Q: What does r2SCAN+rVV10 give for a freestanding ZrO2 membrane with (001) faces and 6 cation layers, derived from the polar oIII polymorph (Pca2_1) (c as the polar axis, (1×2) cell, adsorbates: 2 OH⁻ (positive face) and 2 H⁺ (negative face), defects per 53 Å² cell: 1 Sr_Zr and 1 V_O, dopant site: outermost cation layer at the negative polar face) (remark: not checked against measurements)?
A: The ECN_av(Sr) is 5.3, the average bond length d_avg at the Sr site is 2.548 angstrom, the average Bader charge on the strontium atoms is 1.65 e, the minimum distance r_min from Sr to the O vacancy site is 1.51 angstrom and the avg. bond-vector change (far from dopants) is 0.01 angstrom.